First-principles data

1. Li2HgBr4 (I-42m, No. 121), neutral Li on the Hg site, 35 atoms per supercell, pure elements as reference: optB86b-vdW (remark: doubtful: it includes the strain energy of another functional's geometry) formation energy -0.88 eV
2. ordered Zr3NiSi2.5Ge0.5 (P1, No. 1), middle dopant pair: DFT-r2SCAN lattice constant a 5.303 Å, lattice constant b 7.615 Å, lattice constant c 12.37 Å, shortest distance between the two Ge atoms 3.774 Å
3. PdZn3 (Pm-3m, No. 221): OFR2 density of states within about 0.2 eV of the Fermi level 0.284 states/eV per atom, mean Fermi velocity 11.78 10⁵ m/s
4. Bi2OS2 (Ibam), Mg substituting for Bi, 1 in 12: DFT-r2SCAN substitution energy -1.27 eV
5. Cu2Al2S3Te (C2), I substituting for S (site 1 of 2), 1 in 12: DFT-HSE06 calculated widest gap near the Fermi level 1.204 eV, calculated gap between filled and empty levels 0.000 eV
6. ScHfAl4 (F-43m, No. 216), neutral Sc on the Al site, 48 atoms per supercell, pure elements as reference: AM05 (remark: doubtful: it includes the strain energy of another functional's geometry) formation energy 1.46 eV
7. Y3Sc2GaN6 (Cm, No. 8), neutral Ga on the Sc site (site 1 of 2), cell size N_atoms = 36: DFT-HSE06 mean outward shift of the defect site's first shell of neighbours -0.015 Å, largest shift of a host atom 0.138 Å
8. La4InTe3 (I4/mmm), Zn substituting for In, 1 in 4: rev-vdW-DF2 density of states within about 0.4 eV of the Fermi level 0.500 states/eV per atom